DFT results

Compound & Space group & Case & Method & Result \\
\hline
CoPtFe$_{2}$ & Pmmm & - & PBEsol & average DOS within approximately ±0.2 eV of the Fermi level 1.067 states/eV per atom; mean Fermi velocity ⟨v$_{F}$⟩ 2.990 10⁵ m/s; spin polarization P close to the Fermi level -51.17 %; largest local magnetic moment (spin contribution) 2.641 μB \\
NiCoIr$_{2}$Si$_{4}$ & Pm & [001]–[010] shear strain: +5.4% & PBE & E$_{strain}$ 13.46 meV per atom; shearing stress (τ) 5.930 GPa \\
OsTaBi$_{2}$O$_{8}$ & I$\bar{4}$ & - & revPBE & average DOS within approximately ±0.4 eV of the Fermi level 0.235 states/eV per atom; spin polarization P close to the Fermi level -33.65 %; largest local magnetic moment (spin contribution) 0.492 μB \\
AgK$_{5}$Se$_{3}$ & P$\bar{6}$2m & - & PET-MAD-S 1.6 (machine-learned potential) & E$_{form}$ -1.0 eV per atom \\